First-principles data

- α-cristobalite SiO2(101) with 4.9 single silanols per nm², band of the bend of OH bonded to Si (mixed with the motion of the slab's own bonds; Si-O stretch of OH bonded to Si; the lower in wavenumber of 2 such; one mode per cell) at the reacting site after the step Mg-O-H* + HfCl4 → Mg-O-HfCl3* + HCl (earlier: MgCp2 binds at O-H and loses Cp as CpH, then H2O replaces the grafted group's Cp with OH, releasing CpH), 1.6 nm² cell: DFT (PBEsol) (remark: not checked against measurements; the product may have lower forms; less sure, as it couples to atoms that were held) infrared intensity I_⊥ (per cell, field perpendicular to the surface plane) 0.4 km/mol